{"compound": "gaseous MoCl(NMe2)", "system": "name: chloro(dimethylamido)molybdenum", "method": "ωB97M-V//ωB97X-D3(BJ)", "Mo 5s share of the orbital emptied by vertical ionization [%]": 40, "Mo 4d share of the orbital emptied by vertical ionization [%]": 40, "N 2p share of the orbital emptied by vertical ionization [%]": 10, "share of the orbital emptied by vertical ionization that lies outside the free atoms' occupied shells [%]": 6, "root-mean-square radius of the orbital emptied by vertical ionization [Å]": 1.7}